DFT results

At the DFT-PBE level, L10 CoPt (space group P4/mmm, tetragonal) (no spin) (remark: doubtful: it includes the strain energy of another functional's geometry) shows a total energy with respect to the ferromagnetically initialised solution of 331.0 meV per Co atom.